DFT results

When the (110) surface of tetragonal Y2NiZn (P4/mmm) (7.2 Å film) is calculated with HSE (remark: doubtful: it includes the strain energy of another functional's geometry), the E_surf is 1.18 J/m^2.
We ran GAM on the (10-10) surface of hexagonal WCo5 (P-62m) (15.1 Å film) and found that its near-Fermi-level density of states (DOS, window half-width ≈ 0.2 eV) is 1.188 states/eV per atom, its spin polarization near the Fermi level is -40.39 % and its maximum site-projected spin moment is 1.677 Bohr magnetons.
When Ir10CoAu (C2/m) is calculated with PET-OMat-S (machine-learned potential), the formation energy is 0.14 eV atom⁻¹.
We ran r²SCAN+D3(BJ) on As at the Se position (AsSe) (site 3 of 3) in hexagonal NbMo3S2Se6 (P-6m2) (1 in 18) and found that its near-Fermi-level density of states (DOS, window half-width ≈ 0.4 eV) is 0.319 states/eV per atom.
When the (100) surface of orthorhombic Y2GaSi2 (Immm) (6.0 Å film) is calculated with SCAN+rVV10, the near-Fermi-level density of states (DOS, window half-width ≈ 0.2 eV) is 0.710 states/eV per atom.
We ran r²SCAN on tetragonal Ir2InGa (P4/mmm) and found that its a is 2.986 Å, its unit cell dimension c is 6.866 Å, its ρ is 15.43 g/cm3, its mean nearest-neighbor separation is 2.665 Å and its shortest interatomic distance d_min is 2.605 Å.
When LiAlSiGeO6 (P2) is calculated with HLE16, the direction-averaged optical dielectric constant is 2.172 and the n_avg (long-wavelength limit, mean over directions) is 1.474.
When P at the O position (PO) (site 1 of 3) in monoclinic CaGe2O5 (1 in 20) is calculated with r²SCAN, the total spin moment per cell is 1 Bohr magnetons and the maximum site-projected spin moment is 0.462 Bohr magnetons.
When the (010) surface of monoclinic La4RuAu (C2/c) (12.7 Å film) is calculated with HSE, the calculated band-gap energy is 0.00 eV.
When the (001) surface of monoclinic TiVO4 (C2/m) (6.2 Å film) is calculated with GGA-PBEsol, the maximum site-projected spin moment is 0.512 Bohr magnetons.
We ran HSE on the (11-20) surface of TaFeB4 (P6/mmm) (7.7 Å film) and found that its net spin moment is 0.37 μB/atom.
We ran PET-OMat-S (machine-learned potential) on tetragonal Sr2RhAuN (P4/mmm) and found that its B0 is 66 GPa.
When a neutral Sb vacancy (VSb) (next to 3 Al and 1 Ga) in rhombohedral Ga3AlAs3Sb (R3m) (48-atom cell) is calculated with GAM, the calculated E_gap (HOMO-LUMO) is 0.000 eV.
We ran r²SCAN on Ni substituting for Co in CoPt3 (Pm-3m) (1 in 8) (remark: doubtful) and found that its substitution energy E_sub is 0.20 eV.
When a neutral Fe-on-Bi antisite (FeBi) in rhombohedral Bi2FeAlO6 (R-3) (40-atom cell) is calculated with AM05+U (remark: not the ground state), the total spin moment per cell is 25 Bohr magnetons and the maximum site-projected spin moment is 4.342 Bohr magnetons.
We ran PET-OMat-S (machine-learned potential) on the (110) surface of tetragonal Ir4Ni5 (I4/mmm) (22.0 Å film) and found that its E_surf is 2.50 J/m^2.
We ran r²SCAN on Re at the Mo position (ReMo) in tetragonal MoCoNi2Si5 (I-4m2) (1 in 5) and found that its near-Fermi-level density of states (DOS, window half-width ≈ 0.4 eV) is 0.414 states/eV per atom.
When hexagonal Ni6InSb (P-6m2) is calculated with HSEsol, the near-Fermi-level density of states (DOS, window half-width ≈ 0.4 eV) is 0.442 states/eV per atom.
We ran MACE-MPA-0 (machine-learned potential) on Ca4Cu2S3O3 (C2) and found that its highest Gamma-point phonon wavenumber of the calculated cell is 460.0 cm-1.
When Cd substituting for Zn (site 2 of 3) in Ca2Zn4Ga3Al (P-4m2) (1 in 16) is calculated with HSE, the near-Fermi-level density of states (DOS, window half-width ≈ 0.4 eV) is 0.283 states/eV per atom.
When the (11-20) surface of trigonal BaCo2F6 (P-31m) (8.0 Å film) is calculated with r²SCAN+rVV10 (remark: doubtful: it includes the strain energy of another functional's geometry), the E_surf is 0.66 J/m^2.
When Si at the As position (SiAs) (next to 3 Au and 6 Ca) in trigonal CaAuAs (P31m) (1 in 9) is calculated with r²SCAN, the a is 7.203 Å, the unit cell dimension c is 4.231 Å, the ⟨dNN⟩ (dopant site, 9-fold coordination) is 2.860 Å and the relative change in volume per atom is 0.054 %.
When Hf at the Zr position (HfZr) (site 2 of 2) in rhombohedral Zr3CrSe6 (R-3) (1 in 9) is calculated with PBEsol+DMFT, the largest persistent d-electron local moment in the paramagnet is 4.438 Bohr magnetons and the largest instantaneous d-shell moment m_inst is 4.508 Bohr magnetons.
We ran GGA-PBEsol on monoclinic CuSn2GaO4 (C2/m) (remark: without LO-TO splitting) and found that its top zone-centre optical mode is 640 cm-1.